{"compound": "MoO₂Cl₂ adsorbed on B-precovered Mo(321) with 16.2 B atoms per nm²", "system": "surface cell area 1.11 nm²", "method": "rev-vdW-DF2", "remark": "it may split as it lands; the search may have missed a lower arrangement of the layer", "shortest Mo–B bond length between adsorbate and surface [Å]": 2.25, "nearest-neighbor distance from adsorbate Mo to surface Mo [Å]": 2.81, "shortest Cl–Mo bond length between adsorbate and surface [Å]": 2.38, "shortest O–B bond length between adsorbate and surface [Å]": 1.38, "shortest O–Mo bond length between adsorbate and surface [Å]": 2.08, "max. Mo-Cl bond length (adsorbate) [Å]": 2.50}